formula, symmetry, case, theory, remark, a_iso(⁶⁷Zn) [MHz], axial hyperfine parameter b(⁶⁷Zn) (where A∥ = a + 2b) [MHz]
B4 ZnO, -, "Ru(Zn), charge +1, spin 5/2, about C3v symmetry, nucleus: Zn with 4 O at 1.95 to 2.01 Å, 3.3 Å from the atom with the most spin, mean of 6 alike", HSE, the isotropic part lacks core polarization, 0.16, 0.19
ZnGaInO₄, "P2/m, No. 10", "Vac(Zn)-Hf(In) complex, Ga and Zn ordered in rows, charge 0, spin 1/2, on the In site with 6 O at a mean 2.19 Å, about C1 symmetry, nucleus: Zn with 4 O at 1.97 to 1.99 Å, 1.99 Å from the atom with the most spin", r2SCAN on HSE06 geometries, this charge is never the stable one; the isotropic part lacks core polarization, -16.2, -1.65